DFT results

Q: What does DFT-HSE06 give for CeNaSe2 (R-3m, No. 166)?
A: The calculated band gap is 2.93 eV.

Task: estimate the SG4 result for ScZrSi2As2 (P4mm).
Answer: density of states within about 0.2 eV of the Fermi energy 0.509 states/eV per atom

Task: estimate the DFT-PBEsol result for Pd7Ti (Fm-3m, No. 225).
Answer: atomic volume 14.5 Å³/atom

Q: What does DFT-r2SCAN give for BiO6PSr (P312, No. 149) (on the lattice of BaBiPO6)?
A: The ε(0) is 14.2.

Task: estimate the SCAN result for AlAuNi2 (P4/mmm, No. 123).
Answer: formation energy -0.50 eV atom⁻¹

Q: What does SevenNet-0 (machine-learned potential) give for Br2O2SmY (Imma, No. 74) (remark: doubtful: it relaxed to a cell whose proportions differ from the given one's by over 8%)?
A: The bulk modulus K is 23 GPa.

Q: What does DFT (LDA) give for Cs2HgGeSe4 (I-4)?
A: The hole eff. mass (directional harmonic avg.) is 0.656 m_e and the highest Γ-point phonon frequency of the simulation cell is 265.0 1/cm.

Q: What does DFT-r2SCAN give for AgBrHI (Pm, No. 6)?
A: The density is 4.470 g/cm^3, the average nearest-neighbor distance is 2.109 Å, the cell parameter a is 4.151 Å, the unit-cell parameter b is 4.082 Å, the unit-cell edge length c is 6.968 Å and the conventional unit-cell parameter β is 96.66 °.

Task: estimate the DFT-r2SCAN result for AlGaTi (P4/nmm, No. 129).
Answer: formation energy -0.38 eV atom⁻¹

Task: estimate the DFT-PBEsol result for beta-HfMo2O8 (C2/c) (-2% biaxial strain in the (001) plane).
Answer: softest optical mode frequency at q = 0 (negative if unstable) 59.18 1/cm

Q: What does DFT-PBEsol give for In5Mg3Pd4 (P-43m, No. 215)?
A: The softest optical mode frequency at q = 0 (negative if unstable) is 82.13 1/cm.

Task: estimate the DFT-HSE06 result for Au3P2 (P-4m2).
Answer: calculated band gap 0.00 eV